Computed values

[r²SCAN] Ti3MoAl2 in P-3m1: first-neighbor distance r(Ti–Al) = 2.66 angstrom, first-neighbor distance r(Ti–Mo) = 2.76 angstrom
[r²SCAN] BiAuLi2 in F-43m: first-neighbor distance r(Li–Au) = 2.92 angstrom, first-neighbor distance r(Li–Bi) = 2.92 angstrom, nearest-neighbour Li–Li distance = 2.92 angstrom